r2SCAN+rVV10 gives Mo(CO)6 adsorbed on a full inhibitor layer of benzotriazole (bound by benzotriazole + NH2* → C6H4N3* + NH3; 3.4 per nm²) on amorphous Si3N4 with 4.3 NH2 and 4.3 NH per 100 Å² of surface (1.16 nm² of surface per supercell) (remark: one patch of a glass that a learned potential made; the slab has a lower form) a shortest distance from the molecule's O to an inhibitor's H of 2.50 Å, a height of the precursor's Mo above the undisturbed layer's top heavy atom of 1.2 Å and a net Bader charge of the adsorbed molecule of -0.05 e.
r2SCAN+rVV10 gives MoO2Cl2 adsorbed on a full inhibitor layer of (dimethylamino)trimethylsilane (bound by SiMe3(NMe2) + H* → SiC3H9* + C2H7N; 3.9 per nm²) on amorphous Ta2O5 with 4.7 OH per nm² (1.27 nm² cell) (remark: one patch of a glass that a learned potential made; the slab has a lower form) a shortest distance from the molecule's O to an inhibitor's H of 2.44 Å, a height of the precursor's Mo above the undisturbed layer's top heavy atom of 0.6 Å and a net Bader charge of the adsorbed molecule of -0.01 e.
r2SCAN+rVV10 predicts that methoxo(methyl)bis(methylcyclopentadienyl)hafnium adsorbed on a full inhibitor layer of butylphosphonic acid (bound by BuPO3H2 + OH* → PC4H10O3* + H2O; 3.3 per nm²) on amorphous HfO2 with 6.7 OH per nm² (1.19 nm² cell) (remark: one patch of a glass that a learned potential made) has a shortest distance from the molecule's O to an inhibitor's H of 2.47 Å, a height of the precursor's Hf above the undisturbed layer's top heavy atom of 2.0 Å and a net Bader charge of the adsorbed molecule of 0.02 e.
r2SCAN+rVV10 gives RuO4 adsorbed on a full inhibitor layer of pivalic acid (bound by tBuCOOH → C5H9O2* + ½ H2; 3.9 per nm²) on bare TiN(100) (1.78 nm² cell) (remark: its electronic state is in doubt; the adsorbed precursor is ionized, so this holds only at about one per cell; the reference layer relaxed to a lower form) a shortest distance from the molecule's O to an inhibitor's H of 2.37 Å, a height of the precursor's Ru above the undisturbed layer's top heavy atom of 2.5 Å and a net Bader charge of the adsorbed molecule of -0.56 e.
r2SCAN+rVV10 predicts that RuO4 adsorbed on a full inhibitor layer of 2,2,6,6-tetramethyl-3,5-heptanedione (enol) (bound by Hthd → C11H19O2* + ½ H2; 1.9 per nm²) on bare Ru(0001) (1.57 nm² cell) (remark: the adsorbed precursor is ionized, so this holds only at about one per cell) has a shortest distance from the molecule's O to an inhibitor's H of 2.41 Å, a height of the precursor's Ru above the undisturbed layer's top heavy atom of 1.4 Å and a net Bader charge of the adsorbed molecule of -0.55 e.
r2SCAN+rVV10 predicts that tricarbonyl(trimethylenemethane)ruthenium adsorbed on a full inhibitor layer of butanoic acid (bound by nPrCOOH + OH* → C4H7O2* + H2O; 3.4 per nm²), less one molecule per cell, on a-SiO2 (4.1 OH/nm²) (1.45 nm² of surface per supercell) (remark: one patch of a glass that a learned potential made; the slab has a lower form) has a shortest distance from the molecule's O to an inhibitor's H of 2.55 Å, a height of the precursor's Ru above the undisturbed layer's top heavy atom of -0.5 Å and a net Bader charge of the adsorbed molecule of 0.00 e.
r2SCAN+rVV10 predicts that tricarbonyl(trimethylenemethane)ruthenium adsorbed on a full inhibitor layer of (dimethylamino)trimethylsilane (bound by SiMe3(NMe2) → SiC5H14N* + ½ H2; 2.0 per nm²) on bare molybdenum(110) (1.54 nm² of surface per supercell) (remark: it binds more strongly between the inhibitors; its electronic state is in doubt) has a shortest distance from the molecule's O to an inhibitor's H of 2.46 Å, a height of the precursor's Ru above the undisturbed layer's top heavy atom of 1.9 Å and a net Bader charge of the adsorbed molecule of -0.03 e.